Q: What does ωB97M-V//ωB97X-D3(BJ) give for gaseous BH2(CF3) (name: (trifluoromethyl)borane)?
A: The B 2p share of the extra electron's orbital in the relaxed anion is 84 %, the C 2p share of the extra electron's orbital in the relaxed anion is 5 %, the F 2p share of the extra electron's orbital in the relaxed anion is 5 % and the root-mean-square radius of the extra electron's orbital in the relaxed anion is 1.8 Å.

Q: What does ωB97M-V//ωB97X-D3(BJ) give for gaseous BCl2(SMe) (name: dichloro(methanethiolato)borane)?
A: The B 2p share of the extra electron's orbital in the relaxed anion is 52 %, the Cl 3p share of the extra electron's orbital in the relaxed anion is 18 %, the B 2s share of the extra electron's orbital in the relaxed anion is 10 %, the C 2p share of the extra electron's orbital in the relaxed anion is 5 %, the share of the extra electron's orbital in the relaxed anion that lies outside the free atoms' occupied shells is 12 % and the root-mean-square radius of the extra electron's orbital in the relaxed anion is 1.9 Å.

Q: What does ωB97M-V//ωB97X-D3(BJ) give for gaseous B2Cl4 (name: diboron tetrachloride)?
A: The B 2p share of the extra electron's orbital in the relaxed anion is 52 %, the Cl 3p share of the extra electron's orbital in the relaxed anion is 28 %, the share of the extra electron's orbital in the relaxed anion that lies outside the free atoms' occupied shells is 21 % and the root-mean-square radius of the extra electron's orbital in the relaxed anion is 1.9 Å.

Task: estimate the ωB97M-V//ωB97X-D3(BJ) result for gaseous B(GeH3)Cl2 (name: dichloro(germyl)borane).
Answer: B 2p share of the extra electron's orbital in the relaxed anion 51 %, Cl 3p share of the extra electron's orbital in the relaxed anion 18 %, B 2s share of the extra electron's orbital in the relaxed anion 7 %, H 1s share of the extra electron's orbital in the relaxed anion 7 %, share of the extra electron's orbital in the relaxed anion that lies outside the free atoms' occupied shells 16 % and root-mean-square radius of the extra electron's orbital in the relaxed anion 2.0 Å